First-principles data

V2NiAu intermetallic (space group P4/mmm), neutral vacant Ni site, 32-atom simulation cell by vdW-DF-C09 → DOS within ~0.4 eV of E_F 1.082 states/eV per atom
ErNiC2 (space group Amm2) by PBEsol+SOC → DOS within ~0.4 eV of E_F 1.330 states/eV per atom, highest spin moment of any atom 2.398 μ_B, largest orbital moment magnitude on any atom 3.241 μ_B
Sc2Ni5Cu5 intermetallic (space group Pmmm), neutral interstitial Sc, 24-atom simulation cell by r2SCAN meta-GGA → DOS within ~0.4 eV of E_F 0.654 states/eV per atom
Sr3NiAg intermetallic (space group P-1), neutral B at an interstitial site, 30-atom simulation cell by r2SCAN meta-GGA → DOS within ~0.4 eV of E_F 0.756 states/eV per atom
Ca2Ga5Al3 (space group P-4m2) by r2SCAN meta-GGA → DOS within ~0.4 eV of E_F 0.225 states/eV per atom
BiSb3Te6 (space group C2) by DFT (PBEsol) → DOS within ~0.4 eV of E_F 0.583 states/eV per atom
platinum palladium germanide (PtPdGe4) (space group R-3m), Ag substituting for Pt, 1 of 4 replaced by N12 → DOS within ~0.4 eV of E_F 0.424 states/eV per atom
Y2Au3Ga4Al intermetallic (space group C222), Zn substituting for Ga (site 3 of 3), 1 of 12 replaced by HSE06 hybrid DFT → DOS within ~0.4 eV of E_F 0.325 states/eV per atom
CoPt3Cu8Al2 intermetallic (space group Pm) by HSE06 hybrid DFT → DOS within ~0.4 eV of E_F 0.276 states/eV per atom, spin polarization near the Fermi level -6.91 %, highest spin moment of any atom 2.462 μ_B
LaRuSn3 intermetallic (space group I4mm) by AM05 → DOS within ~0.4 eV of E_F 0.453 states/eV per atom
Mg6LaCu2 intermetallic (space group P4/mmm) by HSE12s → DOS within ~0.4 eV of E_F 0.467 states/eV per atom
Y3Ir2Ga9 intermetallic (space group C2/m) by HSE06 hybrid DFT → DOS within ~0.4 eV of E_F 0.197 states/eV per atom